DFT results

When Bi₂ScS₄Br (#12) is calculated with hybrid DFT (HSE06), the calculated band gap is 2.5 eV.